First-principles data

Q: What does r2SCAN give for Ga₃PAsSb (No. 8)?
A: The conduction-band effective mass is 0.06 m_0.

Task: estimate the LDA result for SrZn₂P₂ (strontium zinc phosphide) (No. 164).
Answer: conduction-band effective mass 0.32 m_0

Q: What does r2SCAN give for MgZn₃Se₂Te₂ (No. 6)?
A: The conduction-band effective mass is 0.15 m_0.

Task: estimate the rVV10 result for Sc₃BiSe₄Te₂ (No. 8).
Answer: conduction-band effective mass 0.68 m_0

Q: What does rVV10 give for Al₂SeSBr₂ (No. 2) (remark: doubtful: it relaxed to a cell whose proportions differ from the given one's by over 8%)?
A: The conduction-band effective mass is 0.46 m_0.

Q: What does rVV10 give for As₂TeSeCl₂ (No. 2) (remark: doubtful)?
A: The conduction-band effective mass is 0.48 m_0.

Q: What does LAK give for VRhGe (vanadium rhodium germanide) (No. 216)?
A: The conduction-band effective mass is 0.43 m_0.

Task: estimate the HSE06 result for GeZr₂S₃Se₃ (No. 156).
Answer: conduction-band effective mass 0.43 m_0

Q: What does r2SCAN+D3(BJ) give for Al₂S₂IBr (No. 8) (remark: doubtful)?
A: The conduction-band effective mass is 0.56 m_0.

Task: estimate the MN15-L result for K₂PbSeSO₈ (No. 160) (remark: doubtful).
Answer: conduction-band effective mass 0.93 m_0

Task: estimate the PBEsol result for Al₄PBiSb₂ (No. 115).
Answer: conduction-band effective mass 0.09 m_0

Task: estimate the PBEsol+D3(BJ) result for ordered Na₁.₇₅Li₀.₂₅O (No. 215).
Answer: conduction-band effective mass 0.38 m_0

Q: What does PBEsol give for BeZn₄SeTe₄ (No. 44)?
A: The conduction-band effective mass is 0.12 m_0.

Q: What does HLE17 give for ordered Ga₀.₂Al₀.₈N (No. 87)?
A: The conduction-band effective mass is 0.47 m_0.

Task: estimate the TM result for barium metaniobate (BaNb₂O₆) (No. 123) (remark: doubtful).
Answer: conduction-band effective mass 0.42 m_0

Q: What does r2SCAN give for In₂AlGaS₄ (indium aluminum gallium sulfide) (No. 1)?
A: The conduction-band effective mass is 0.33 m_0.

Q: What does HSE12s give for NaHgSbO₄ (No. 82) (remark: doubtful: it relaxed to a cell whose proportions differ from the given one's by over 8%)?
A: The conduction-band effective mass is 0.43 m_0.

Q: What does r2SCAN-L give for Pb4Be2S3Se3 (C2/m)?
A: The conduction-band effective mass is 0.27 m_0.

Task: estimate the rVV10 result for SnPt₃S₈ (tin platinum sulfide) (No. 12).
Answer: conduction-band effective mass 0.38 m_0

Q: What does PBEsol give for MgNa₂SiSe₄ (No. 121)?
A: The conduction-band effective mass is 0.24 m_0.

Task: estimate the LMBJ result for Ca3BAsO3 (P63/mmc).
Answer: conduction-band effective mass 1.20 m_0

Q: What does PBEsol give for RbK₃Tl₂I₆ (rubidium potassium thallium iodide) (No. 5) (remark: doubtful)?
A: The conduction-band effective mass is 0.40 m_0.

Q: What does LDA give for Al₃GaP₂Sb₂ (No. 6) (remark: doubtful)?
A: The conduction-band effective mass is 0.37 m_0.

Task: estimate the r2SCAN result for CdTiTeO₆ (No. 149).
Answer: conduction-band effective mass 0.52 m_0